Simulation summary

With GGA-PBEsol, we obtain for CaV2O6 in C2/c (remark: doubtful) a m_h* (harmonic average over directions) of 2.934 m₀.
Calculations on the (100) surface of InGa2P3 in C2/m (11.9 Å film) with r²SCAN yield a calculated E_g^dir of 0.886 eV.
Calculations on Bi on the Sb site (Bi_Sb) (next to 2 Y and 4 Zr) in Y2ZrSb3 in I4/mmm (site fraction 1/15) with BEEF-vdW yield a ΔE_sub of 0.5 eV.
With r²SCAN, we obtain for a (010) thin film of Mn2Rh3Ge (thickness ≈ 13 Å, indices referred to the ordered cell, Cr substituted for the outermost Mn) a vacuum work function of 4.6 eV.
With GGA-PBEsol, we obtain for Y6RhZn in C2/m a DOS near E_F (about ±0.4 eV) of 1.219 states/eV per atom.
Calculations on the (0001) facet of Nb3Se4 in P63/m (thickness t = 5.1 Å) with r²SCAN yield a DOS near E_F (about ±0.2 eV) of 0.463 states/eV per atom.
Calculations on Ir on the Si site (Ir_Si) (site 1 of 2) in SiO2 in Ibam (16.7% Ir doping) with BEEF-vdW yield a M_tot per cell of 1 μ_B and a largest single-site spin moment (m_max) of 0.615 μ_B.
With HSE, we obtain for the (11-20) facet of NiCuAl3 in R3m (thickness t = 5.5 Å) a vacuum work function of 4.3 eV.